Simulation summary

Task: estimate the DFT (PBEsol) result for hexagonal NbAu2 (P6/mmm).
Answer: resistivity of a square wire of width 8 nm at room temperature 12.0 μΩ·cm

Q: What does DFT (PBEsol) give for tetragonal TiCuSiAs (P4/nmm)?
A: The resistivity of a square wire of width 8 nm at room temperature is 53.5 μΩ·cm.

Task: estimate the DFT (PBEsol) result for tetragonal YPd5P (P4/mmm).
Answer: resistivity of a square wire of width 8 nm at room temperature 49.9 μΩ·cm

Q: What does DFT (PBEsol) give for orthorhombic YSiH (Cmcm)?
A: The resistivity of a square wire of width 8 nm at room temperature is 31.5 μΩ·cm.

Q: What does DFT (PBEsol) give for LiAu2 (I4/mmm)?
A: The resistivity of a square wire of width 8 nm at room temperature is 10.9 μΩ·cm.

Q: What does DFT (PBEsol) give for rock-salt SnSb (Fm-3m)?
A: The resistivity of a square wire of width 8 nm at room temperature is 15.3 μΩ·cm.

Task: estimate the DFT (PBEsol) result for AlB2-type lutetium diboride.
Answer: resistivity of a square wire of width 8 nm at room temperature 19.7 μΩ·cm

Task: estimate the DFT (PBEsol) result for tetragonal LiBaAuSb2 (P4/nmm).
Answer: resistivity of a square wire of width 8 nm at room temperature 54.1 μΩ·cm

Q: What does DFT (PBEsol) give for hexagonal LuAuSi (P-6m2)?
A: The resistivity of a square wire of width 8 nm at room temperature is 139.3 μΩ·cm.

Task: estimate the DFT (PBEsol) result for hexagonal YAlSi (P-6m2).
Answer: resistivity of a square wire of width 8 nm at room temperature 83.6 μΩ·cm

Q: What does DFT (PBEsol) give for monoclinic RbPd2As2 (C2/m)?
A: The resistivity of a square wire of width 8 nm at room temperature is 34.2 μΩ·cm.

Task: estimate the DFT (PBEsol) result for hexagonal ZrNbGaC (P-6m2).
Answer: resistivity of a square wire of width 8 nm at room temperature 60.5 μΩ·cm